Computed values

Compound; Symmetry; System; Functional; Remark; E_f [eV]
MgHg2STe2; Cm, #8; Hg_Mg^{0} defect, 36-atom cell, from the pure elements; MACE-MPA-0 (machine-learned potential); -; 1.71
V6MoAl; Pm-3, #200; Va_Mo^{0} defect, 32-atom cell, from the pure elements; mBEEF; doubtful: it includes the strain energy of another functional's geometry; 2.90
Ge3Si2; I41/amd; neutral Si-on-Ge antisite (next to 4 Ge), 30-atom cell, Ge-rich; LDA; doubtful: it includes the strain energy of another functional's geometry; 0.00
Rb2KNiF6; Fm-3m, #225; Vac_K^{0} defect, 40-atom cell, from the pure elements; r2SCAN; -; 3.77
PdAu3; Pmm2, #25; Vac_Au^{0} defect (site 3 of 3), 32-atom cell, Pd-rich; PET-MAD-S 1.6 (machine-learned potential); -; 0.87
Hf2SnSb3; P-4m2; neutral Sb vacancy (8-fold site), 24-atom cell, from the pure elements; OFR2; doubtful: it includes the strain energy of another functional's geometry; 0.79
CaAg2GeSi; I4mm, #107; Si_Ge^{0} defect, 25-atom cell, from the pure elements; r2SCAN; -; 0.06
Sc3Ni4Ge4; Immm, #71; Vac_Sc^{0} defect (6-fold site), 33-atom cell, from the pure elements; r²SCAN+rVV10; -; 3.51